Computed values

Crystal  System  Method  Remark  Initial-state chemical shift of the Zn 1s binding energy from its mean in the defect-free film [eV]  Change in the atom's initial-state Zn 1s binding energy on introducing the defect [eV]
low-density a-InGaZnO4 (ρ = 5.24 g/cm³)  Zn atom (neighbours O at 1.91, 1.94 and 1.95 Å; nearest metal Ga at 3.02 Å; 3.47 Å from the defect) at interstitial H (charge +1; as a hydroxyl; nearest metals Zn at 2.6 Å, Zn at 2.6 Å, In at 2.8 Å, In at 2.9 Å and Ga at 3.2 Å)  r²SCAN  not checked against measurements; a learned potential made the glass; without the cell's charged background, about 0.2 eV higher per unit of positive charge; with the core hole its sign may differ  0.77  0.42